formula, space group, theory, density ρ [g/cm3], E_compound − E_competing phases [meV atom⁻¹], E_coh [eV per atom], DOS at EF [per eV per atom]
Sr2ThIr8PbGe6Si2, P4mm, DFT (r2SCAN), 11.91, 81, 5.75, 0.34